Relaxed structures from a DFT study of Be on C's site next to Be on C's site in C (Fd-3m)

They can include metastable forms, forms that only their symmetry keeps from distorting, and reference structures, such as a clean host or a free molecule. Many lattices were held, and may come from another functional. Learned potentials proposed many of the starting structures, and made any amorphous part.

A supercell with the defect (2 Be and 214 C atoms, net moment 2 μB), relaxed in HSE06:
216
Lattice="0 0 10.6793 0 -10.6793 0 10.6793 0 0" pbc="T T T"
C 4.003 -10.233 0.445
C 2.241 -8.438 0.448
C 0.445 -6.67 0.445
C 4.005 -6.668 0.447
C 2.221 -4.888 0.442
C 5.778 -4.896 0.447
C 9.343 -4.893 0.445
C 0.434 -3.103 0.433
C 3.998 -3.111 0.443
C 7.548 -3.131 0.449
C 2.214 -1.324 0.433
C 5.78 -1.336 0.445
C 0.491 -10.151 0.491
C 7.541 -10.229 0.479
C 5.778 -8.453 0.453
C 9.339 -8.431 0.479
C 7.563 -6.668 0.453
C 9.261 -1.381 0.491
C 3.117 -9.339 1.335
C 10.233 -9.323 1.349
C 1.337 -7.558 1.336
C 4.891 -7.56 1.338
C 3.112 -5.779 1.334
C 6.67 -5.781 1.338
C 10.233 -5.779 1.336
C 1.328 -3.994 1.328
C 4.889 -4.002 1.334
C 8.449 -4.007 1.336
C 3.104 -2.218 1.328
C 6.667 -2.227 1.337
C 10.216 -2.212 1.322
C 1.323 -0.426 1.322
C 4.889 -0.444 1.336
C 8.433 -0.444 1.35
C 6.653 -9.345 1.357
C 8.454 -7.544 1.357
C 2.228 -10.228 2.228
C 5.772 -10.233 2.236
C 9.341 -10.231 2.229
C 4.005 -8.451 2.228
C 7.56 -8.45 2.234
C 0.448 -8.438 2.24
C 2.225 -6.668 2.225
C 5.783 -6.673 2.228
C 9.343 -6.662 2.236
C 0.443 -4.888 2.221
C 4.001 -4.891 2.224
C 7.561 -4.895 2.228
C 2.218 -3.108 2.218
C 5.778 -3.115 2.225
C 9.338 -3.118 2.228
C 0.434 -1.323 2.213
C 3.998 -1.333 2.221
C 7.548 -1.339 2.24
C 1.336 -9.339 3.116
C 4.89 -9.343 3.12
C 8.452 -9.342 3.119
C 3.114 -7.561 3.114
C 6.672 -7.562 3.12
C 10.234 -7.555 3.122
C 1.334 -5.779 3.111
C 4.892 -5.782 3.115
C 8.453 -5.78 3.12
C 3.111 -4.001 3.11
C 6.671 -4.004 3.114
C 10.232 -4.003 3.112
C 1.328 -2.218 3.104
C 4.889 -2.224 3.112
C 8.449 -2.226 3.116
C 3.113 -0.442 3.112
C 6.665 -0.445 3.123
C 10.231 -0.441 3.112
C 0.445 -10.232 4.003
C 4.004 -10.233 4.003
C 7.562 -10.235 4.008
C 2.229 -8.451 4.004
C 5.784 -8.454 4.008
C 9.345 -8.452 4.007
C 0.447 -6.668 4.005
C 4.005 -6.673 4.005
C 7.564 -6.674 4.008
C 2.225 -4.891 4.001
C 5.783 -4.895 4.005
C 9.343 -4.894 4.003
C 0.443 -3.111 3.998
C 4.002 -3.114 4.001
C 7.561 -3.119 4.005
C 2.222 -1.333 3.998
C 5.778 -1.337 4.005
C 9.343 -1.335 4.003
C 3.121 -9.343 4.889
C 6.674 -9.346 4.896
C 10.237 -9.344 4.893
C 1.339 -7.56 4.89
C 4.896 -7.564 4.895
C 8.456 -7.564 4.896
C 3.115 -5.782 4.892
C 6.674 -5.786 4.895
C 10.236 -5.781 4.89
C 1.335 -4.002 4.888
C 4.893 -4.005 4.892
C 8.453 -4.011 4.889
C 3.113 -2.224 4.888
C 6.67 -2.229 4.891
C 10.234 -2.226 4.889
C 1.337 -0.444 4.889
C 4.891 -0.446 4.891
C 8.454 -0.448 4.893
C 2.237 -10.233 5.771
C 5.781 -10.237 5.78
C 9.349 -10.239 5.783
C 0.453 -8.453 5.778
C 4.009 -8.454 5.783
C 7.567 -8.457 5.787
C 2.228 -6.673 5.782
C 5.786 -6.676 5.786
C 9.348 -6.671 5.78
C 0.448 -4.896 5.777
C 4.006 -4.895 5.782
C 7.564 -4.898 5.784
C 2.226 -3.116 5.777
C 5.783 -3.118 5.783
C 9.343 -3.127 5.771
C 0.446 -1.336 5.779
C 4.006 -1.337 5.778
C 7.563 -1.343 5.778
C 8.461 -9.351 6.669
C 1.358 -9.345 6.653
C 4.897 -9.346 6.674
C 3.121 -7.562 6.671
C 6.678 -7.568 6.677
C 10.246 -7.553 6.662
C 1.339 -5.781 6.669
C 4.896 -5.786 6.673
C 8.456 -5.787 6.674
C 3.115 -4.004 6.67
C 6.673 -4.011 6.672
C 10.235 -4.013 6.664
C 1.337 -2.227 6.667
C 4.892 -2.229 6.67
C 8.455 -2.248 6.653
C 6.663 -0.456 6.663
C 3.123 -0.445 6.664
C 10.237 -0.448 6.672
C 0.48 -10.229 7.54
C 0.45 -3.131 7.547
C 9.34 -1.37 7.54
C 2.241 -1.339 7.547
C 7.554 -10.259 7.554
C 4.008 -10.235 7.562
C 2.235 -8.451 7.56
C 5.787 -8.457 7.566
C 9.368 -8.444 7.553
C 0.453 -6.668 7.562
C 4.009 -6.674 7.563
C 7.567 -6.677 7.566
C 2.229 -4.895 7.56
C 5.784 -4.898 7.563
C 9.345 -4.898 7.562
C 4.005 -3.119 7.56
C 7.561 -3.124 7.56
C 5.779 -1.343 7.563
C 10.364 -9.304 8.413
C 1.336 -4.007 8.448
C 3.117 -2.226 8.449
C 10.234 -2.241 8.433
C 8.414 -0.575 8.413
C 1.351 -0.444 8.432
C 6.67 -9.351 8.461
C 3.12 -9.342 8.451
C 4.897 -7.564 8.455
C 8.461 -7.56 8.46
C 1.358 -7.544 8.454
C 3.121 -5.78 8.452
C 6.674 -5.787 8.455
C 10.237 -5.784 8.453
C 4.89 -4.011 8.453
C 8.453 -4.01 8.452
C 6.654 -2.248 8.455
C 4.894 -0.448 8.453
Be 8.972 -9.863 8.972
C 2.23 -10.231 9.34
C 5.783 -10.239 9.348
C 4.008 -8.452 9.344
C 0.48 -8.431 9.338
C 2.237 -6.662 9.342
C 5.781 -6.671 9.347
C 9.349 -6.673 9.348
C 0.445 -4.893 9.342
C 4.004 -4.894 9.342
C 7.563 -4.898 9.345
C 2.229 -3.119 9.337
C 5.772 -3.127 9.343
C 9.342 -3.12 9.341
C 0.492 -1.382 9.26
C 7.541 -1.37 9.339
C 4.003 -1.335 9.342
C 7.554 -8.444 9.368
Be 10.05 -0.26 10.046
C 1.35 -9.323 10.233
C 4.893 -9.344 10.236
C 3.123 -7.555 10.233
C 6.663 -7.553 10.245
C 10.237 -7.563 10.236
C 1.336 -5.779 10.233
C 4.891 -5.781 10.235
C 8.453 -5.784 10.236
C 3.113 -4.003 10.231
C 6.665 -4.013 10.234
C 10.231 -4.002 10.23
C 1.323 -2.213 10.215
C 4.889 -2.226 10.233
C 8.434 -2.24 10.233
C 3.112 -0.441 10.23
C 6.672 -0.448 10.237
C 8.413 -9.303 10.363

A supercell with the defect (2 Be and 214 C atoms), relaxed in HSE06:
216
Lattice="0 0 10.6793 0 -10.6793 0 10.6793 0 0" pbc="T T T"
Be 1.86 -4.575 0.132
C 0.445 -10.237 0.446
C 4.007 -10.237 0.442
C 7.565 -10.235 0.445
C 2.231 -8.464 0.435
C 5.789 -8.464 0.439
C 9.335 -8.465 0.445
C 0.429 -6.705 0.438
C 4.025 -6.746 0.355
C 7.562 -6.676 0.444
C 5.781 -4.898 0.444
C 4.036 -3.099 0.448
C 7.566 -3.115 0.448
C 5.795 -1.327 0.446
C 9.345 -4.899 0.45
C 0.428 -3.096 0.475
C 2.229 -1.335 0.451
C 9.338 -1.329 0.45
Be 3.103 -5.614 1.142
C 3.114 -9.344 1.33
C 6.674 -9.345 1.331
C 10.231 -9.348 1.333
C 1.337 -7.564 1.321
C 4.884 -7.562 1.308
C 8.452 -7.565 1.334
C 6.669 -5.784 1.332
C 10.238 -5.785 1.337
C 4.906 -3.984 1.339
C 8.453 -4.005 1.339
C 3.115 -2.222 1.341
C 6.682 -2.217 1.336
C 10.218 -2.208 1.347
C 1.334 -0.443 1.339
C 4.897 -0.442 1.335
C 8.451 -0.439 1.336
C 1.287 -3.939 1.461
C 2.225 -10.234 2.225
C 5.783 -10.23 2.223
C 9.34 -10.232 2.229
C 0.437 -8.467 2.233
C 7.558 -8.45 2.222
C 3.998 -8.449 2.212
C 5.765 -6.664 2.212
C 9.343 -6.673 2.225
C 7.56 -4.894 2.225
C 5.795 -3.104 2.231
C 9.337 -3.113 2.234
C 0.442 -1.326 2.236
C 4.005 -1.331 2.228
C 7.565 -1.33 2.229
C 2.145 -6.729 2.287
C 0.425 -4.884 2.257
C 4.016 -4.811 2.296
C 2.215 -3.084 2.265
C 1.334 -9.344 3.115
C 4.89 -9.336 3.109
C 8.45 -9.34 3.113
C 6.662 -7.557 3.107
C 10.234 -7.563 3.114
C 3.107 -7.549 3.1
C 1.333 -5.77 3.118
C 4.88 -5.762 3.109
C 8.45 -5.784 3.116
C 3.122 -3.968 3.146
C 6.675 -4.002 3.117
C 10.216 -4.004 3.138
C 1.335 -2.199 3.142
C 4.895 -2.217 3.12
C 8.451 -2.221 3.12
C 3.114 -0.44 3.118
C 6.673 -0.44 3.115
C 10.23 -0.439 3.12
C 0.441 -10.234 4.011
C 4.005 -10.23 4.002
C 7.562 -10.231 4.005
C 2.217 -8.462 4.013
C 9.339 -8.455 4.006
C 5.78 -8.449 3.998
C 0.434 -6.68 4.02
C 3.997 -6.664 4.001
C 7.558 -6.673 4
C 2.226 -4.885 4.016
C 5.785 -4.89 4.012
C 9.333 -4.893 4.017
C 0.441 -3.109 4.017
C 4.003 -3.09 4.031
C 7.563 -3.113 4.01
C 2.222 -1.32 4.021
C 5.785 -1.329 4.007
C 9.342 -1.333 4.01
C 3.116 -9.343 4.893
C 6.673 -9.341 4.89
C 10.232 -9.343 4.894
C 1.333 -7.564 4.896
C 4.89 -7.56 4.886
C 8.451 -7.563 4.89
C 3.112 -5.781 4.895
C 6.673 -5.782 4.894
C 10.23 -5.781 4.9
C 1.333 -4.001 4.902
C 4.895 -3.998 4.9
C 8.45 -4.004 4.901
C 3.116 -2.211 4.91
C 6.675 -2.222 4.895
C 10.232 -2.222 4.902
C 1.334 -0.439 4.902
C 4.896 -0.44 4.894
C 8.453 -0.443 4.895
C 2.223 -10.236 5.786
C 5.786 -10.233 5.782
C 9.343 -10.236 5.787
C 0.442 -8.459 5.786
C 4.006 -8.454 5.78
C 7.564 -8.455 5.781
C 2.225 -6.675 5.786
C 5.784 -6.674 5.78
C 9.34 -6.678 5.784
C 0.444 -4.895 5.79
C 4.006 -4.893 5.787
C 7.564 -4.895 5.785
C 2.226 -3.112 5.792
C 5.788 -3.113 5.788
C 9.343 -3.115 5.79
C 0.444 -1.335 5.791
C 4.007 -1.329 5.79
C 7.565 -1.335 5.787
C 1.335 -9.352 6.669
C 4.897 -9.346 6.668
C 8.455 -9.345 6.672
C 3.116 -7.569 6.669
C 6.676 -7.566 6.668
C 10.232 -7.569 6.67
C 1.335 -5.788 6.674
C 4.898 -5.786 6.67
C 8.453 -5.786 6.67
C 3.117 -4.005 6.676
C 6.681 -4.004 6.671
C 10.234 -4.006 6.678
C 1.336 -2.226 6.68
C 4.9 -2.222 6.674
C 8.456 -2.225 6.677
C 3.119 -0.445 6.673
C 6.677 -0.445 6.673
C 10.234 -0.447 6.677
C 0.445 -10.24 7.565
C 4.008 -10.242 7.557
C 7.566 -10.237 7.564
C 2.225 -8.471 7.55
C 5.788 -8.459 7.557
C 9.345 -8.459 7.564
C 0.444 -6.684 7.558
C 4.008 -6.679 7.559
C 7.569 -6.679 7.558
C 2.23 -4.901 7.565
C 5.797 -4.897 7.555
C 9.34 -4.899 7.561
C 0.447 -3.118 7.57
C 4.013 -3.117 7.563
C 7.568 -3.117 7.567
C 2.227 -1.336 7.566
C 5.789 -1.337 7.565
C 9.346 -1.338 7.569
C 3.119 -9.362 8.438
C 1.338 -7.592 8.43
C 4.9 -7.573 8.443
C 3.119 -5.792 8.449
C 6.686 -5.787 8.443
C 10.223 -5.796 8.441
C 4.918 -4.007 8.435
C 3.127 -2.22 8.449
C 10.234 -9.351 8.453
C 6.677 -9.347 8.451
C 8.455 -7.569 8.451
C 1.34 -4.015 8.452
C 8.457 -4.008 8.456
C 6.682 -2.225 8.453
C 10.238 -2.229 8.46
C 1.337 -0.45 8.456
C 4.901 -0.446 8.45
C 8.457 -0.448 8.455
C 2.228 -10.241 9.341
C 5.79 -10.24 9.341
C 9.345 -10.239 9.345
C 0.444 -8.465 9.341
C 4.007 -8.484 9.317
C 7.567 -8.46 9.342
C 2.221 -6.716 9.314
C 5.801 -6.683 9.328
C 9.341 -6.683 9.344
C 0.435 -4.922 9.331
C 4.04 -4.9 9.325
C 7.568 -4.898 9.344
C 2.243 -3.119 9.348
C 5.793 -3.116 9.344
C 9.347 -3.119 9.349
C 0.448 -1.339 9.349
C 4.013 -1.334 9.346
C 7.568 -1.337 9.346
C 1.336 -9.351 10.231
C 4.898 -9.352 10.226
C 8.452 -9.351 10.234
C 3.13 -7.599 10.193
C 6.679 -7.569 10.229
C 10.22 -7.586 10.235
C 1.297 -5.912 10.173
C 4.914 -5.795 10.205
C 8.455 -5.788 10.235
C 3.247 -3.975 10.2
C 6.678 -4.007 10.234
C 10.232 -4.011 10.243
C 1.339 -2.222 10.246
C 4.916 -2.208 10.235
C 8.456 -2.226 10.238
C 3.118 -0.447 10.234
C 6.682 -0.443 10.233
C 10.234 -0.447 10.237
